| compound | case | theory | remark | E(products) − E(reactants) for passivation by atom exchange with molecular Br2, with εF at silicon midgap [eV] | ΔE_pass (from HBr, 1/2 H2 released, EF at Si midgap, negative if exothermic) [eV] |
|---|---|---|---|---|---|
| Si dangling bond backed by N_2O, with added Br, in the interface region of Si4O5N2 on a Si(001) substrate | a-Si4O5N2 side of interface 1, d = 4.1 Å | HSE06 | one site in one model; the site was built around H, so may be tight; a lower structure may be missing; not checked against measurements | -0.17 | 0.37 |